[MACE-MPA-0 (machine-learned potential)] triclinic Al3CuO8Sc2 in P1 (remark: doubtful; without LO-TO splitting): ω_max(Γ) = 706 cm-1
[PBE+D3(BJ)] trigonal Ga6S2Se3Te in P321, -1.2% equibiaxial strain in (0001): E_strain = 2.747 meV atom⁻¹, average in-plane stress (σ_xx + σ_yy)/2 (tensile > 0) = -1.413 GPa